PET-OMat-S (machine-learned potential) gives a Se substitutional on Bi in tetragonal Tl₂SbBi in P4/mmm (substituted fraction x = 1/8) a substitution energy of -0.19 eV.

r2SCAN+D3(BJ)-ATM gives P substituting for Se (site 1 of 2) in Cd3S2Se in Cm (1 in 6) a substitution energy of 2.43 eV.

rSCAN gives Ti substituting for Nb in TaNb2C3 in P-3m1 (1 in 8) (remark: doubtful: it includes the strain energy of another functional's geometry) a substitution energy of -1.06 eV.

PBE gives a F substitutional on O (next to 1 Zr) in monoclinic ordered PbZr₀.₅Ti₀.₅O₃ in Pm (substituted fraction x = 1/18) a substitution energy of -0.17 eV.

r²SCAN gives a Pb substitutional on Sn (site 1 of 2) in orthorhombic Ni₂CuSn in Amm2 (substituted fraction x = 1/8) (remark: doubtful: it includes the strain energy of another functional's geometry) a substitution energy of 1.11 eV.

MACE-MPA-0+D3(BJ) (machine-learned potential) predicts that a Sb substitutional on Sn in stannite Cu₂ZnSnS₄ (substituted fraction x = 1/4) has a substitution energy of 1.21 eV.

PBE gives a Te substitutional on Sb in trigonal Ga₃PAsSb in P3m1 (substituted fraction x = 1/4) (remark: doubtful) a substitution energy of -0.03 eV.

PBE predicts that an I substitutional on S (next to 1 Nb, 1 Ta and 1 W) in a sheet of ordered Ta₀.₅Nb₀.₅WS₄ (substituted fraction x = 1/24) has a substitution energy of 0.62 eV.